DFT results

* rhombohedral BaTiO3 [R3m]: HSE06 hybrid DFT theoretical electronic band gap 3.83 eV [measured: BaTiO3 (tetragonal, P4mm): band gap 3.3 eV]
* Ta2B2O7(C2O4) [#8]: GGA-PBE (remark: without LO-TO splitting) highest optical phonon frequency at Γ 1692 1/cm
* Zn2NiO4 [#65]: r2SCAN meta-GGA V/N 10.4 Å³ per atom
* ScZr3Ni2 [Fmm2], wavelength: 633, thickness: 10: PBEsol, for the best-conducting or the mean polarisation lowest plasmon energy ħω_p (highest-conductivity or averaged polarization) 16.18 eV
* Zr3O [#182]: r2SCAN meta-GGA magnetic moment per atom 0.00 μB/atom
* PbSn2O6 [Cm]: r2SCAN meta-GGA heat of formation -1.50 eV/atom
* Li2HfF6 [#136], temperature: 300: Boltzmann equation in PET-MAD, on a structure that the potential relaxed and DFT didn't off-diagonal fraction κOD/κL at room temperature (phonon Boltzmann transport, MLFF) 22 %, four-phonon scattering fraction for heat-carrying phonons at room temperature (BTE, MLIP) 13 %, mean free path above which phonons carry half of the heat at room temperature (Boltzmann transport, machine-learned potential) 5.5 nm
* CaZnGeO4 [#82]: r2SCAN meta-GGA (remark: without LO-TO splitting) highest optical phonon frequency at Γ 759 1/cm
* Na2CdGeO4 [#31], temperature: 300: Boltzmann equation in PET-MAD, on a structure that the potential relaxed and DFT didn't direction-averaged lattice thermal conductivity at room temperature from the phonon BTE with a machine-learning interatomic potential 4.89 W m-1 K-1, BTE-calculated κ_latt in the direction of easiest heat flow at room temperature (ML interatomic potential) 5.86 W m-1 K-1, lattice contribution to the thermal conductivity at room temperature, minimized over direction (Boltzmann equation, ML interatomic potential) 3.45 W m-1 K-1, max-to-min anisotropy ratio of the phonon thermal conductivity at room temperature from BTE calculations with a machine-learned force field 1.70, mean lattice contribution to the thermal conductivity at room temperature with all elements monoisotopic (Boltzmann equation, machine-learnt potential) 4.94 W m-1 K-1, mean frequency-normalised phonon linewidth at room temperature from MLIP-based Boltzmann transport 2.4 %
* Ca3Ga2As4 [#15]: r2SCAN+rVV10 magnetic moment per atom 0.00 μB/atom
* KAuF2 [R-3m]: r2SCAN meta-GGA Fröhlich coupling constant for electrons 2.98, Eb of the large electron polaron 95.4 meV, ⟨ħω_LO⟩ 31 meV, optical dielectric constant entering the Fröhlich polaron model 2.62, static dielectric constant ε0 in the Fröhlich polaron model 4.0
* BaCaZn2Sb2 [P63/mmc], temperature: 300: Boltzmann equation in PET-MAD, on a structure that the potential relaxed and DFT didn't direction-averaged lattice thermal conductivity at room temperature from the phonon BTE with a machine-learning interatomic potential 2.45 W m-1 K-1, BTE-calculated κ_latt in the direction of easiest heat flow at room temperature (ML interatomic potential) 2.54 W m-1 K-1, lattice contribution to the thermal conductivity at room temperature, minimized over direction (Boltzmann equation, ML interatomic potential) 2.28 W m-1 K-1, max-to-min anisotropy ratio of the phonon thermal conductivity at room temperature from BTE calculations with a machine-learned force field 1.11, mean lattice contribution to the thermal conductivity at room temperature with all elements monoisotopic (Boltzmann equation, machine-learnt potential) 2.48 W m-1 K-1, mean frequency-normalised phonon linewidth at room temperature from MLIP-based Boltzmann transport 1.5 %
* Ac3As [#187]: r2SCAN meta-GGA max. atomic moment 0.15 Bohr magnetons, saturation magnetisation μ_0M_s 0.00 T, abs(P(EF)) 0.0 %, energy change from FM to the most stable non-FM ordering -51 meV per magnetic atom
* Ca2GeO4 [Pnma]: HSE06 hybrid DFT heat of formation -2.66 eV/atom
* Ga2OSe2 [#8]: r2SCAN+rVV10 electron density-of-states effective mass 0.19 m_0, effective electron mass mn* in the direction of lowest mass 0.15 m_0, maximum directional electron effective mass 0.34 m_0, splitting between the lowest and next conduction bands at the conduction band minimum 1.07 eV, valence-band DOS effective mass 1.06 m_0, hole effective mass in the lightest direction 0.28 m_0
* CsLiMoO4 [#146]: r2SCAN+U V/N 19.8 Å³ per atom